DFT results

hexagonal ordered CdCl₁.₅Br₀.₅ (space group P6̄m2) by PBEsol+D3(BJ) (remark: doubtful) -> hole effective mass (harmonic mean over directions) 2.753 m₀